Simulation summary

compound & symmetry & case & theory & remark & result & experimental value \\
\hline
cubic PbZrO3 & Pm-3m & - & DFT-r2SCAN & - & lowest optical phonon frequency at Γ (imaginary shown as negative) -134.7 cm-1; average ε∞ 6.173; polarization-averaged long-wavelength refractive index 2.485; refractive index difference ne − no 0.000 & PbZrO3 (Pbam): electronic permittivity 4.8, refractive index 2.2 (at 589 nm, greatest principal value) \\
trigonal GaInN2 & P3m1 & at a pressure of 8 GPa & PET-MAD-S 1.6 (machine-learned potential) & - & V/N 12.8 A^3/atom & - \\
tetragonal TiHfPb2O6 & P4mm & - & SevenNet-0 (machine-learned potential) & - & incompressibility 100 GPa & - \\
tetragonal InScN2 & P4/mmm & [110] axis strained uniaxially by +3.6% & PET-OMat-S (machine-learned potential) & without LO-TO splitting & maximum zone-center phonon frequency (no LO-TO splitting) 521 cm-1 & - \\
A15 PtV3 & - & - & DFT-PBE & - & lattice constant a 4.811 Å; density 10.38 g/cm^3; avg. NN distance rNN 2.476 Å; minimum distance from Pt to its nearest neighbors 2.689 Å; longest Pt–X distance (X = first-shell neighbor) 2.689 Å & a = 4.814 Å (A15) \\
monoclinic Cd3S2Se & C2 & lattice fixed to that of Hg3S2Se & PBE+D3(BJ) & - & theoretical smallest valence-to-conduction band gap at the same k-point 0.401 eV & - \\
tetragonal Ti7C3N4 & I4mm & at a pressure of 3 GPa & LAK & - & V/N 9.9 A^3/atom & - \\
NbVO5 & Cm & - & DFT-PBEsol & - & electron band mass 1.22 m_e & - \\
orthorhombic SbInS2Te & Imm2 & - & DFT-PBE & - & ΔHf -0.15 eV atom⁻¹ & - \\
orthorhombic Fe2Pd & Immm & - & WC & - & electronic density of states near the Fermi level (within about 0.2 eV) 0.916 states/eV per atom; Fermi velocity averaged over the Fermi surface 3.273 10⁵ m/s; spin polarization P close to the Fermi level -67.05 %; largest atomic spin magnetic moment 2.752 Bohr magnetons & - \\
Hf2CuAl3 & Cm & -3% biaxial strain in the (001) plane, other dimensions held & DFT-PBEsol & doubtful & E_strain 31.92 meV atom⁻¹ & - \\
Mg4HfTiO8 & P2221 & - & MS2 & - & V/N 11.1 A^3/atom & - \\